Calculated properties

r²SCAN, by a search for non-collinear orders predicts that YNpO4 (space group R-3m) has a net magnetisation with non-collinear spins allowed of 0.00 μB per formula unit.